trigonal barium disilicide, -3% uniaxial strain along [1-100] by r²SCAN → mean transverse normal strain 0.910 %